Simulation summary

Task: estimate the hybrid DFT (HSE06) result for BaMgHg2Al2 (P-3m1) (constrained to the BaMgAu2Al2 lattice).
Answer: calculated electronic band gap 0.00 eV

Q: What does DFT (PBEsol) give for MnCo2Al (Fm-3m) (+1.6% biaxial strain in the (001) plane, other dimensions held)?
A: The softest optical mode frequency at q = 0 (negative if unstable) is 228.6 cm^-1.

Task: estimate the SevenNet-0 (machine-learned potential) result for BaTlO6I (P312) (remark: without LO-TO splitting).
Answer: top zone-centre optical mode 631 cm^-1

Task: estimate the DFT (r2SCAN) result for InGa2Al3P6 (P-4m2) (remark: doubtful).
Answer: conduction-band effective mass 0.42 m_e

Q: What does TM give for TlLaF4 (P4/mmm)?
A: The ΔH_f is -3.41 eV atom⁻¹.

Task: estimate the DFT (PBEsol) result for AuInI4 (I-4).
Answer: mean atomic volume 39.2 Å³ per atom

Q: What does r²SCAN+rVV10 give for Ge2S3Se (Pm) (constrained to the Hf2S3Se lattice) (remark: without LO-TO splitting)?
A: The top zone-centre optical mode is 339 cm^-1.

Task: estimate the PET-OMat-S (machine-learned potential) result for Hg4SSe2Te (P3m1).
Answer: C44 12.11 GPa, Poisson's ratio (Voigt–Reuss–Hill average) 0.346, longitudinal sound velocity v_l (polycrystalline) 2.789 km/s, polycrystalline transverse sound velocity 1.354 km/s and Debye temperature from elastic wave velocities 143.6 K